tetragonal ordered Ba0.5Sr0.5HfO3 [P4/mmm, tetragonal], in the unit cell of BaSrTi2O6 | PBE (remark: doubtful) | hole mass (harmonic mean over directions) 1.100 m_e